First-principles data

transition-state theory on r2SCAN+rVV10 run on a-SiO2, one H2O molecule, at the bottleneck of one simulation cell, centered 2.48 Å from the nearest atom of the unperturbed glass, shortest guest–host contact H···O 1.86 Å (remark: this method missed its lab check on average over such films; a learned potential made the glass; the gas only turns or shifts at the saddle; the barrier is only a lower bound for its path; one of the path's saddles is unconfirmed, so the barrier may be too low; the top is approximate, as no saddle converged; uncertain by an order of magnitude or more; a real film may be far more permeable) finished: log₁₀ gas permeability in mol·m/(m²·s·Pa), that cell, dilute limit, 200 °C = -13.2, log₁₀ gas permeability in mol·m/(m²·s·Pa), that cell, dilute limit, 400 °C = -13.6, log₁₀ gas permeability in mol·m/(m²·s·Pa), that cell, dilute limit, 900 °C = -13.8
transition-state theory on r2SCAN+rVV10 run on OSG (SiCOH) with two methyl groups per three Si atoms (modeled as Si27C18O45H54), one He atom, at the bottleneck of one simulation cell, centered 1.77 Å from the nearest atom of the unperturbed glass, shortest guest–host contact He···H 2.18 Å (remark: not checked against measurements; the glass is a bond-switching model; uncertain by an order of magnitude or more; a real film may be far more permeable) finished: log₁₀ gas permeability in mol·m/(m²·s·Pa), that cell, dilute limit, 25 °C = -14.3, log₁₀ gas permeability in mol·m/(m²·s·Pa), that cell, dilute limit, 200 °C = -13.7, log₁₀ gas permeability in mol·m/(m²·s·Pa), that cell, dilute limit, 400 °C = -13.3